DFT results

Within r²SCAN with spin–orbit coupling, CrGaMn₆N₂ (P4/mmm) is found to have an orbital magnetic moment of chromium with spins along c of -0.014 Bohr magnetons and a chromium orbital moment m_orb for S ∥ a of -0.015 Bohr magnetons.